{"compound": "magnesium sesquicarbide", "space_group": "No. 12", "system": "substitutional silicon on the carbon site, site at 0 0 0, multiplicity 2, Wyckoff letter a", "method": "r²SCAN with HSE06 band edges", "number of unpaired spins in charge state 0": 0.00, "number of unpaired spins in charge state -1": 1, "number of unpaired spins in charge state -2": 0.00}
{"compound": "hafnia", "space_group": "No. 29", "system": "strontium–yttrium complex (Sr_Hf–Y_Hf)", "method": "hybrid DFT (HSE06)", "remark": "the host may rearrange around Sr_Hf–Y_Hf(+2); shallow levels aren't counted", "maximum stable charge [e]": 2}
{"compound": "CuAlTeSe(101)", "space_group": "No. 24", "system": "top layer Se, then Al, from the bulk band edges", "method": "DFT (r2SCAN)", "electron affinity (EA) [eV]": 4.2}
{"compound": "TaRhP(001)", "space_group": "No. 62", "system": "top layer Ta, then P", "method": "DFT (r2SCAN)", "directionally averaged tensile surface stress [N/m]": 3.2}
{"compound": "LiWCl6", "space_group": "No. 1", "method": "r²SCAN+U+rVV10", "monolayer electron affinity [eV]": 5.75, "net moment μ_net of the free-standing layer [μB per formula unit]": 0.50, "single-layer thickness (outermost atoms, center to center) [Å]": 2.88, "bulk interlayer spacing [Å]": 5.70, "closest atomic contact between neighboring layers [Å]": 3.54}
{"compound": "ZrPtBi", "space_group": "No. 139", "method": "r²SCAN+rVV10", "exfoliation energy [meV/Å^2]": 25.2, "E_exf per atom [meV/atom]": 52, "rigid-layer exfoliation energy [meV/Å^2]": 31.6, "interlayer binding energy for an energetically more favourable stacking [meV/Å^2]": 34.7, "density of states D(E_F) of the free-standing layer [per eV per atom]": 0.50}
{"compound": "Y2Ir3Al(10-11)", "space_group": "No. 166", "system": "top layer Ir, then Y and, on the other side, top layer Y, then Ir2Al", "method": "DFT (r2SCAN)", "mean surface energy γ [J m⁻²]": 1.95, "average tensile surface stress (τ_11 + τ_22)/2 [N/m]": 2.8}
{"compound": "Sr2Mn3Bi2O2(001)", "space_group": "No. 139", "system": "top layer Bi, then 2 Mn", "method": "DFT (r2SCAN)", "work function Φ [eV]": 5.0}
{"compound": "olivine-type Mg2SiSe4", "system": "hydrogen at an interstitial site, at the allowed chemical potentials that minimize its formation energy", "method": "r²SCAN with HSE06 band edges", "ΔE_f(q = +1) with the Fermi energy at the VBM [eV]": 0.27, "ΔE_f(q = 0) with the Fermi energy at the VBM [eV]": 2.48, "ΔE_f(q = -1) with the Fermi energy at the VBM [eV]": 3.52, "ΔE_f(q = -2) with the Fermi energy at the VBM [eV]": 7.04, "ΔE_f(q = -3) with the Fermi energy at the VBM [eV]": 10.04}
{"compound": "Bi2O2(SO4)", "space_group": "No. 15", "system": "(001) facet, top layer Bi, then O, from the bulk band edges", "method": "DFT (r2SCAN)", "electron affinity (EA) [eV]": 2.6}
{"compound": "MgMoN2", "space_group": "P63/mmc", "system": "(10-11) surface, ending in Mg over Mo, from the bulk band edges", "method": "hybrid DFT (HSE06)", "electron affinity (EA) [eV]": 2.1}
{"compound": "BaTe4O9", "space_group": "No. 15", "system": "vacant oxygen site, Wyckoff position 8f (0.01, 0.5, 0.06)", "method": "hybrid DFT (HSE06)", "E(+2/0) - E_VBM [eV]": 2.05, "E_CBM - E(+2/0) [eV]": 2.25}